Simulation summary

compound	space group	system	functional	N(E) within ~0.2 eV of E_F [states/eV per atom]	strain energy E_s [meV/atom]	uniaxial stress (tension positive) [GPa]
Sn2CSi	P3m1, no. 156	-1.2% strain applied along the [0001] axis	DFT (PBE)	0.143	1.618	-1.902